Simulation summary

| crystal | symmetry | method | E_f [eV/atom] |
|---|---|---|---|
| La4SiSeS2 | P2/m | r²SCAN+rVV10 | -2.03 |
| Eu2Cd2As3 | C2/m | r²SCAN+rVV10 | -0.94 |
| lanthanum gallium germanide La8Ga2Ge | C2/m | r²SCAN | -0.42 |
| Ruddlesden-Popper Sr4Fe3O10 | - | r²SCAN+U | -2.36 |
| cesium mercury uranium chloride Cs2Hg2UCl6 | C2/m | r²SCAN+rVV10 | -1.81 |
| mercury beryllium telluride HgBeTe2 | P-4m2 | r²SCAN+rVV10 | -0.26 |
| TbHP4O12 | P21/c | r²SCAN | -2.51 |
| SrUO2N | I4/mcm | r²SCAN | -2.86 |
| Rb2SbBr5 | I4mm | r²SCAN+rVV10 | -1.35 |
| calcium ruthenium boride Ca2RuB10 | Pbam | r²SCAN | -0.37 |
| KZrS2F | P21/m | r²SCAN | -2.39 |
| intermetallic Ni4RhAl5 | P4/mmm | r²SCAN | -0.76 |
| thallium gallium bromide Tl2GaBr3 | Immm | r²SCAN+rVV10 | -0.76 |
| CuScSb2S5 | Cmc21 | r²SCAN+rVV10 | -0.83 |
| Ba4Se3S | Cmmm | r²SCAN+rVV10 | -2.40 |
| hafnium titanium carbide HfTi2C3 | P-3m1 | r²SCAN | -0.97 |